Computed values

vdW-DF-cx gives the point defect Hf_Y in YScIr (space group P31m) (site fraction 1/9) an electronic density of states near the Fermi level (within about 0.4 eV) of 0.978 states/eV per atom.
DFT (LDA) predicts that CaCo5 (space group P6/mmm) has an electronic density of states near the Fermi level (within about 0.4 eV) of 1.545 states/eV per atom, a spin polarization P close to the Fermi level of -71.52 % and a largest atomic spin magnetic moment of 1.628 μB.
r2SCAN-L gives Mg2LaZn3 (space group P6/mmm) an electronic density of states near the Fermi level (within about 0.4 eV) of 0.445 states/eV per atom.
r2SCAN-L predicts that N substituting for C in Nb2AuC (space group P63/mmc) (1 in 8) has an electronic density of states near the Fermi level (within about 0.4 eV) of 0.540 states/eV per atom.
DFT-PBEsol gives a neutral Ti-on-Hf antisite (site 3 of 3) in Hf3Ti2W3C4 (space group P3m1) (48-atom cell) an electronic density of states near the Fermi level (within about 0.4 eV) of 0.747 states/eV per atom.
MS0 predicts that the point defect Pt_B (q = 0) in LaPt3PdB (space group P-31m) (36 atoms/cell) has an electronic density of states near the Fermi level (within about 0.4 eV) of 0.411 states/eV per atom.
HISS gives the point defect V_Sc (q = 0) (next to 6 Ga, 2 In and 6 Sc) in Sc6InGa5 (space group Immm) (24 atoms/cell) an electronic density of states near the Fermi level (within about 0.4 eV) of 0.434 states/eV per atom.
HISS predicts that Ag2SnSb (space group P2_1/m) has an electronic density of states near the Fermi level (within about 0.4 eV) of 0.297 states/eV per atom.
r2SCAN+rVV10 gives the point defect Si_Rh in L12 VRh3 (site fraction 1/24) an electronic density of states near the Fermi level (within about 0.4 eV) of 0.692 states/eV per atom.
rev-vdW-DF2 predicts that Ni10SnSiSe4 (space group Cmmm) has an electronic density of states near the Fermi level (within about 0.4 eV) of 0.614 states/eV per atom and a mixing enthalpy with respect to I4/mmm Ni5SnSe2 and I4/mmm Ni5SiSe2 of 15.83 meV/atom.
DFT (r2SCAN) predicts that the point defect Co_Cu (q = 0) in CoCu2Al4 (space group R-3m) (28 atoms/cell) has an electronic density of states near the Fermi level (within about 0.4 eV) of 0.418 states/eV per atom, a spin polarization P close to the Fermi level of -24.87 %, a total spin moment m_s of the cell of 4.774 μB and a largest atomic spin magnetic moment of 1.169 μB.
DFT (LDA) gives the point defect V_Zn (q = 0) (9-fold site) in Ni2Zn3Sn2 (space group P6_3/mmc) (42 atoms/cell) an electronic density of states near the Fermi level (within about 0.4 eV) of 0.341 states/eV per atom.
SOGGA11 gives the point defect V_Ru (q = 0) (next to 8 Al) in TiRu6Al5 (space group I4/mmm) (24 atoms/cell) an electronic density of states near the Fermi level (within about 0.4 eV) of 0.694 states/eV per atom.
hybrid DFT (HSE06) gives a neutral S vacancy (next to 4 Ni) in Ni6AgS8 (space group R-3) (30-atom cell) an electronic density of states near the Fermi level (within about 0.4 eV) of 0.310 states/eV per atom.
DFT (r2SCAN) predicts that the point defect V_Ba (q = 0) in Ba4Ga (space group I4/m) (25 atoms/cell) has an electronic density of states near the Fermi level (within about 0.4 eV) of 1.020 states/eV per atom.
hybrid DFT (HSE06) predicts that the point defect V_Ag (q = 0) in Au2AgAl (space group P4/mmm) (32 atoms/cell) has an electronic density of states near the Fermi level (within about 0.4 eV) of 0.248 states/eV per atom.